Simulation summary

When interstitial H near the Si3N4/Al0.25Ga0.75N interfaces on both polar faces (3.6 Å into the Al0.25Ga0.75N from interface 1, the metal face, (0001), of Al0.25Ga0.75N against Si3N4, bonded to 1 N at charge +1, bonded to 1 Al + 2 Ga at charge -1) is calculated with HISS (remark: one site in one model; a metastable level in HSE06; the H stays a proton, with its electrons on the stack's own atoms; its depth differs with its charge; the same calculation in HSE06 missed its lab check), the energy of the 0/-1 transition level relative to the valence-band edge of Al0.25Ga0.75N is 2.97 eV.
When a near-interface interstitial H atom in the Al2O3-on-Al0.25Ga0.75N(0001) stack (a-Al2O3/Al0.25Ga0.75N(0001) (Ga face) interface 1, 1.2 Å into the a-Al2O3, 1 O bonded at q = +1, 1 Al bonded at q = -1) is calculated with HISS (remark: one site in one model; its depth differs with its charge; the same calculation in HSE06 missed its lab check), the energy of the +1/-1 transition level relative to the valence-band edge of Al0.25Ga0.75N is 3.85 eV.
When a (Ga2Al)≡N• dangling bond near the SiO2/polar Al0.25Ga0.75N interfaces (1.1 Å deep in Al0.25Ga0.75N, interface 2, N-face (000-1) Al0.25Ga0.75N/SiO2) is calculated with DFT-HSE06 (remark: one site in one model; this method failed its lab check on Si and SiC), the energy of the 0/-1 transition level relative to the valence-band edge of Al0.25Ga0.75N is 1.75 eV, the depth of the (0/-1) level below the Al0.25Ga0.75N conduction band minimum is 1.97 eV, the trap energy ET − EV for the 0/-1 transition, with respect to the a-SiO2 valence band is 2.63 eV and the EC − Et (0/-1, a-SiO2) is 4.84 eV.